Calculated properties

gas-phase ion-pair dissociation e⁻ + CH₂FCF₃ → CF₃CHF⁺ + H⁻ + e⁻, parent molecule: 1,1,1,2-tetrafluoroethane by CCSD(T)//ωB97X-D3(BJ) (remark: not checked against measurements) => reaction threshold energy from thermochemistry at 0 K 13.24 eV
SiO₂(101) (α-cristobalite, 4.9 single silanols/nm²), reaction O-SiHCl2* + H → O-SiCl2* + H2 (hydrogen abstraction by a radical; following O-H* + SiHCl3 → O-SiHCl2* + HCl; the grafted Si is bonded to one O of the surface), 1.63 nm² supercell by HSE06-D3(BJ)//r2SCAN+rVV10 with a ωB97M-V cluster correction (remark: not checked against measurements) => barrier height ΔE‡ referenced to the adsorbed reactant state 0.18 eV, ETS relative to the separated reactants 0.21 eV, transition-state energy relative to the adsorbed products 0.70 eV, overall barrier height including desorption, max(Ej − Ei) over all states i and later states j 0.21 eV